DFT results

fluorine interstitial in the subsurface region of W(110) (1.8 F/nm², most stable site at depth ≤ 2.15 Å) was studied in rev-vdW-DF2 (remark: this method missed its lab check on pure metals), where its absorption energy (F taken from gaseous HF minus ½ H2, negative if exothermic) equals 4.58 eV and its energy relative to F on the surface equals 5.81 eV. the aqueous cleavage of the B-O bond of [B(OH)3-OSiH3]⁻ (a cluster model of borosilicate glass) by H3PO4 (extra explicit H2O: 3, etchant: 1 mol/L, mechanism: dissociative) was studied in ωB97M-V/C-PCM//B3LYP-D4 (remark: this method missed its lab check), where its Gibbs energy of the reactant complex relative to the separated reactants (25 °C) equals -23.5 kJ/mol, its Gibbs energy of the first transition state relative to the separated reactants (B-O breaks, 25 °C) equals -11.4 kJ/mol, its Gibbs energy of the intermediate relative to the separated reactants (with the bond broken and nothing in its place, 25 °C) equals -52.0 kJ/mol, its Gibbs energy of the second transition state relative to the separated reactants (B-O forms, 25 °C) equals -12.5 kJ/mol and its Gibbs energy of the product complex relative to the separated reactants (25 °C) equals -16.2 kJ/mol. gaseous SiH3(NC4H8) (name: (pyrrolidino)silane) was studied in ωB97M-V//ωB97X-D3(BJ), where its change in the cation's energy on relaxing from the neutral's geometry equals -0.61 eV. Within transition-state theory on r2SCAN+rVV10, the reaction [C4H9S]* + Ru(EtCp)2 → EtCp* + [C4H9S]Ru(EtCp) (Ru(EtCp)2 = bis(ethylcyclopentadienyl)ruthenium) at a full inhibitor layer of butanethiol (bound by BuSH + OH* → C4H9S* + H2O; 5.7 per nm²), less one molecule per cell, on wurtzite CoO(0001) with 5.7 bridging OH per nm² (a model of native cobalt oxide) (1.40 nm² surface unit cell, gas-phase pressure of 10 Pa) (remark: not checked against measurements; from a constrained structure, not a true saddle; with estimated vibrations) is found to have a log10 of the prefactor of the reaction from the adsorbed state in s⁻¹ (250 °C) of 13.3 and a log10 of the rate constant of the reaction from the adsorbed state in s⁻¹ (250 °C) of -48.4. A zirconium atom occupying an indium lattice site in zinc-blende indium arsenide (charge state +1, free-carrier scattering neglected) was studied in r2SCAN + T-matrix and Boltzmann transport (remark: this method missed its lab check on dopants that give free carriers; the defect's scattering is probably a little low; the host's gap nearly or wholly closes in this functional), where its lattice thermal conductivity at 300 K (1e17 defects/cm³) equals 24.2 W/(m K), its lattice thermal conductivity at 300 K (1e18 defects/cm³) equals 24.0 W/(m K), its lattice thermal conductivity at 300 K (1e19 defects/cm³) equals 22.4 W/(m K), its lattice thermal conductivity at 300 K (1e20 defects/cm³) equals 15.5 W/(m K) and its lattice thermal conductivity at 300 K (1e21 defects/cm³) equals 7.33 W/(m K). Within ωB97M-V//r2SCAN+rVV10, the reaction N-H* + HfI4 → N-HfI3* + HI at a full inhibitor layer of acetylacetone (enol) (bound by Hacac + NH2* → C5H7O2* + NH3; 3.4 per nm²), less one molecule per cell, on amorphous Si3N4 surface with 4.3 NH2 nm⁻² and 4.3 NH nm⁻² (1.16 nm² surface unit cell) (remark: not checked against measurements; its edge-sharing tetrahedra may be unusually reactive; one patch of a glass that a learned potential made; the slab has a lower form) is found to have a reaction energy (from the separated reactants to the separated products) of -0.24 eV. Within DFT-r2SCAN, the Σ5 (310)[001] symmetric tilt CSL boundary in L1₂ Al3Sc with Sc substituted by Cl (X_Sc substitutional at the GB, distance to GB plane 2.4 Å, one X atom per 1.06 nm²) (remark: not checked against measurements; the solute relaxes over 1 Å off that site) is found to have a segregation energy from a substitutional site in bulk Al3Sc (negative if bound) of -1.49 eV. the gas-phase dissociative electron attachment e⁻ + CH2I2 → CH2I + I⁻ was studied in ωB97M-V//ωB97X-D3(BJ) (remark: not checked against measurements), where its thermochemical threshold energy at 0 K equals -0.83 eV. The reaction SiHCl3(g) → SiHCl2* + Cl* (dissociative adsorption) at the two atoms of one dimer (bare Si and bare Si) on chlorine-passivated (2×1) reconstruction of the silicon (001) surface, outside the reaction site (surface cell area 2.36 nm²) was studied in rev-vdW-DF2//r2SCAN+rVV10 (remark: not checked against measurements), where its adsorption energy before reaction (negative if bound) equals -0.60 eV and its reaction energy (from the separated reactants to the product) equals -1.97 eV. the (314) twin boundary in C11b MoSi2 was studied in DFT-r2SCAN, where its shortest Mo-Mo distance equals 3.10 Å, its shortest Mo-Si distance equals 2.42 Å and its shortest Si-Si distance equals 2.24 Å. the aqueous cleavage of the Si-O bond of Si(CH=CH2)(OH)2-OSiH3 (a cluster model of a low-k film or a silane's monolayer) by HF (3 further explicit waters, etchant at 1 mol/L, associative path) was studied in ωB97M-V/SMD//B3LYP-D4 (remark: this method missed its lab check; in ωB97M-V/SMD it lies below a neighboring minimum, so is no barrier from that side), where its Gibbs energy of the second transition state relative to the separated reactants (H transfer, 25 °C) equals 44.2 kJ/mol and its Gibbs energy of the third transition state relative to the separated reactants (Si-O breaks, 25 °C) equals 38.0 kJ/mol. Within r2SCAN+rVV10, wurtzite Al0.67Sc0.33N with Zn on 4.17% of the cation sites and Si on 4.17% of the cation sites (stress-free, one quasi-random Al28Sc16Si2Zn2N48 cell) (remark: this method missed its lab check) is found to have an electromechanical coupling kt² of 20.1 %.